compound, space group, theory, remark, result
R-3 ZnTiO3(10-14) covered by Fm-3m Pt(111), -, r2SCAN+rVV10, -, shortest distance across 1.97 Å; interface dipole 0.364 eV
"In0.4375Ga0.5625As0.5Sb0.5/AlSb0.875As0.125 heterostructure, coherently strained to (001)-oriented InAs", -, HSE06 + SOC, -, electron barrier from the first layer into the second 0.924 eV; hole barrier from the first layer into the second 0.239 eV; calculated first layer's gap 0.334 eV; calculated second layer's gap 1.50 eV
1L-W0.25Mo0.75Se2/1L-WS2, -, r2SCAN+rVV10 with HSE06 band edges, this method failed a lab check: barrier for holes, hole barrier from the lower sheet into the upper -0.309 eV
P-43m Cu3NbSe4(100) covered by Pnma SrHfO3(101), -, r2SCAN+rVV10, -, shortest distance across 1.99 Å
I4mm BaSrTi2O6(100) [perovskite (110)] covered by Fm-3m CaF2(110), -, r2SCAN+rVV10, -, work of separation 1.16 J/m²; shortest distance across 2.09 Å; interface dipole -1.87 eV
Ta6CN2, P-31c, r2SCAN+rVV10, -, density 15.58 g/cm³; energy above competing phases -8 meV/atom; cohesive energy 8.45 eV/atom; states at Fermi level 0.28 per eV per atom
monolayer PtSe2 on W(111), -, r2SCAN+rVV10, the sheet didn't stay whole, unrelaxed work of separation 3.75 J/m²; spacing 1.71 Å; work function of the contact 4.22 eV; change of vacuum level on adding the sheet 0.917 eV
Fm-3m CaO(100) on Pnma SrGd2O4(001), -, r2SCAN+rVV10 with HSE06 band edges, 4f levels left out, valence offset (film less substrate) 0.110 eV; conduction offset (film less substrate) 0.334 eV